Calculations on CoY glass (atomic ratio Co:Y = 81:19) with r2SCAN (remark: a learned potential made the glass) yield a density of 7.458 g/cm³, a mean coordination of 12.1, a mean bond length of 2.708 Å and a formation energy of 0.0144 eV/atom.
With r²SCAN+rVV10, we obtain for amorphous AgGeSbTe (atomic ratio Ag:Ge:Sb:Te = 21:36:12:31) (remark: a learned potential made the glass) a density of 6.341 g/cm³, a Young's modulus of 39.2 GPa, a mean coordination of 4.22, a mean bond length of 2.748 Å and a formation energy of 0.0934 eV/atom.
With r²SCAN+rVV10, we obtain for amorphous Al–B–O (21.2 at.% Al, 18.8 at.% B and 60 at.% O) (remark: a learned potential made the glass) a density of 2.643 g/cm³, a Young's modulus of 98.2 GPa, a mean coordination of the cations of 3.92, a mean bond length of 1.661 Å and a formation energy of -2.88 eV/atom.
Calculations on amorphous Al–Ta–La–Si–O (19.4 at.% Al, 9 at.% Ta, 5 at.% La, 2.5 at.% Si and 64.1 at.% O) with r²SCAN+rVV10 (remark: a learned potential made the glass) yield a density of 5.053 g/cm³, a Young's modulus of 109 GPa, a mean coordination of the cations of 5.13, a mean bond length of 1.983 Å and a formation energy of -3.24 eV/atom.
With r²SCAN+rVV10, we obtain for amorphous Si–B–Ca–O (20.1 at.% Si, 13.5 at.% B, 2.9 at.% Ca and 63.4 at.% O) (remark: a learned potential made the glass) a density of 2.206 g/cm³, a Young's modulus of 48.1 GPa, a mean coordination of the cations of 3.82, a mean bond length of 1.646 Å and a formation energy of -2.85 eV/atom.
With r²SCAN+rVV10, we obtain for amorphous Al–Zr–Hf–O (26 at.% Al, 6.4 at.% Zr, 5.3 at.% Hf and 62.3 at.% O) (remark: a learned potential made the glass) a density of 4.728 g/cm³, a Young's modulus of 161 GPa, a mean coordination of the cations of 5.20, a mean bond length of 1.929 Å and a formation energy of -3.38 eV/atom.
Calculations on amorphous Si86B7Zn7 oxide with r²SCAN+rVV10 (remark: a learned potential made the glass) yield a density of 2.401 g/cm³, a Young's modulus of 62.8 GPa, a mean coordination of the cations of 3.89, a mean bond length of 1.629 Å and a formation energy of -2.86 eV/atom.
With r2SCAN, we obtain for CoFeBP glass (atomic ratio Co:Fe:B:P = 56:8:18:18) (remark: a learned potential made the glass) a density of 7.471 g/cm³, a mean coordination of 11.2, a mean bond length of 2.382 Å and a formation energy of -0.138 eV/atom.
With r²SCAN+rVV10, we obtain for amorphous Zr–La–O (27 at.% Zr, 7.6 at.% La and 65.4 at.% O) (remark: a learned potential made the glass) a density of 5.747 g/cm³, a Young's modulus of 119 GPa, a mean coordination of the cations of 6.70, a mean bond length of 2.226 Å and a formation energy of -3.70 eV/atom.
Calculations on amorphous GeAsTe (atomic ratio Ge:As:Te = 30:34:36) with r²SCAN+rVV10 (remark: a learned potential made the glass) yield a density of 5.232 g/cm³, a Young's modulus of 27.6 GPa, a mean coordination of 2.96, a mean bond length of 2.579 Å and a formation energy of 0.0761 eV/atom.
With r²SCAN+rVV10, we obtain for amorphous GeTeSe (atomic ratio Ge:Te:Se = 33:33:34) (remark: a learned potential made the glass) a density of 4.805 g/cm³, a Young's modulus of 19.6 GPa, a mean coordination of 2.68, a mean bond length of 2.519 Å and a formation energy of -0.0702 eV/atom.
Calculations on amorphous B–Al–O (21.2 at.% B, 18.8 at.% Al and 60 at.% O) with r²SCAN+rVV10 (remark: a learned potential made the glass) yield a density of 2.489 g/cm³, a Young's modulus of 87.0 GPa, a mean coordination of the cations of 3.77, a mean bond length of 1.623 Å and a formation energy of -2.83 eV/atom.
Calculations on amorphous Hf–Al–O–N (21.9 at.% Hf, 17.9 at.% Al, 39.8 at.% O and 20.5 at.% N) with r²SCAN+rVV10 (remark: a learned potential made the glass) yield a density of 7.342 g/cm³, a Young's modulus of 170 GPa, a mean coordination of the cations of 5.25, a mean bond length of 2.019 Å and a formation energy of -2.79 eV/atom.
With r²SCAN+rVV10, we obtain for amorphous Ta–La–O (17.8 at.% Ta, 15.1 at.% La and 67.1 at.% O) (remark: a learned potential made the glass) a density of 7.308 g/cm³, a Young's modulus of 84.5 GPa, a mean coordination of the cations of 6.59, a mean bond length of 2.255 Å and a formation energy of -3.41 eV/atom.